Calculated properties

Compound	Symmetry	Case	Method	Remark	Result
hexagonal FeGeNi	P6_3/mmc	-	r2SCAN + SOC	-	MAE per unit volume 0.27 MJ/m³; E_MAE 0.060 meV per magnetic atom
CsTeF6	R-3m	-	r²SCAN	-	E above hull 70 meV atom⁻¹; cohesive energy per atom 3.43 eV/atom; ρ 3.98 g/cm3; formation energy with SOC -2.392 eV/atom
tetragonal Ba2Ge2O7Zn	P-42_1m	hole carriers	HSE06 + SOC	The holes are so heavy that they may hop rather than move in bands, which the calculation assumes	thermopower at room temperature for a doping level of 1e+18 cm⁻³ 684 μV K⁻¹; thermopower at room temperature for a doping level of 1e+19 cm⁻³ 486 μV K⁻¹; thermopower at room temperature for a doping level of 1e+20 cm⁻³ 290 μV K⁻¹; thermopower at room temperature for a doping level of 1e+21 cm⁻³ 121 μV K⁻¹
Co5Pt	Cmmm	-	r2SCAN + SOC	-	orbital moment per Pt atom (M ∥ a) 0.099 μB; orbital magnetic moment of platinum with spins along c 0.099 μB